Computed values

| Crystal | Symmetry | Functional | Calculated density [g cm⁻³] | Decomposition energy ΔEd (compound minus competing phases) [meV atom⁻¹] | Cohesive energy Ec [eV/atom] | Total DOS at the Fermi energy [per eV per atom] |
|---|---|---|---|---|---|---|
| Hf2Sb3Te | P4mm | r²SCAN+rVV10 | 9.69 | 118 | 4.55 | 0.21 |